We ran r2SCAN+D4 on ordered Ga0.125Al0.875P0.5As0.5 [P1] and found that its computed largest gap near EF is 1.720 eV and its computed energy gap between occupied and unoccupied states is 1.720 eV.
We ran MACE-MPA-0 (machine-learned potential) on RhPd5Au3 [Imm2] and found that its bulk modulus is 152 GPa.
When a chlorine atom occupying a sulfur lattice site (Cl(S)) (site 7 of 7) in Zn6MgS7 [R3m] (1/21 substitution) is calculated with DFT-LDA (remark: doubtful: it includes the strain energy of another functional's geometry), the energy of substitution is 1.68 eV.
When a tellurium atom occupying a sulfur lattice site (Te(S)) (4-fold site) in V4MgS8 [F-43m] (1/32 substitution) is calculated with optPBE-vdW (remark: doubtful: the moment doesn't fit the electron count, so bands are partly filled on this k-mesh), the total spin magnetic moment of the cell is 23.5 μB and the largest local magnetic moment (spin contribution) is 1.508 μB.
We ran DFT (PBEsol) on Pt4TaY2Ge3 [C222] and found that its mean density of states in a window of roughly ±0.4 eV centred on EF is 0.574 states/eV per atom.
We ran HSE06+D3(BJ) on a nanosheet of V2O5 (divanadium pentoxide) [P2_1/c] (1 layer thick) and found that its electron affinity χ is 5.97 eV. When V2O5 (Pmmn) is measured, the electron affinity is 6.46 eV.
We ran DFT (PBEsol) on ordered NiGa0.8Al0.2 [P4/mmm] and found that its computed electronic band gap is 0.00 eV.
We ran DFT (PBEsol) on an iron atom occupying a silicon lattice site (Fe(Si)) in akimotoite (magnesium metasilicate) (1/14 substitution) (remark: doubtful) and found that its energy of substitution is 4.83 eV.
We ran vdW-DF3-opt1 on Mo2Zr2C3 [R3m] and found that its mean density of states in a window of roughly ±0.2 eV centred on EF is 0.598 states/eV per atom.
We ran DFT (PBEsol) on RuIr3 [Fmmm] and found that its mean density of states in a window of roughly ±0.4 eV centred on EF is 0.908 states/eV per atom.
When Zr6Zn5In [Immm] is calculated with DFT (PBEsol), the Debye temperature ΘD from the average sound velocity is 290.9 K.
When an antimony atom occupying a tin lattice site (Sb(Sn)) (site 1 of 2) in ordered PbSn2S1.5Se1.5 [P2/m] (1/8 substitution) is calculated with DFT (PBEsol), the unit cell dimension a is 7.208 Å, the unit-cell parameter b is 4.204 Å, the c lattice constant is 10.15 Å, the mean dopant-site bond length (CN = 6) is 2.858 Å and the relative change in mean atomic volume is 0.246 %.
When the (100) surface plane of Li2ZrO3 (lithium zirconium oxide) [Cmmm] (t_film = 8.4 Å) is calculated with r2SCAN+rVV10, the electron affinity χ is 1.15 eV.
We ran DFT-LDA on InCu [C2/m] and found that its mean density of states in a window of roughly ±0.4 eV centred on EF is 0.244 states/eV per atom.
When Nb2Mg2O7 [P-1] is calculated with HSE06 hybrid DFT, the unit cell dimension a is 5.279 Å, the unit-cell parameter b is 5.400 Å and the c lattice constant is 10.38 Å.
When a neutral Co-on-Fe antisite in Mn2Fe2Co [I4/mmm] (25-atom cell) is calculated with vdW-DF2, the mean density of states in a window of roughly ±0.4 eV centred on EF is 1.352 states/eV per atom, the spin polarisation of the electronic states near the Fermi level is 11.13 %, the total spin magnetic moment of the cell is 43.08 μB and the largest local magnetic moment (spin contribution) is 2.438 μB.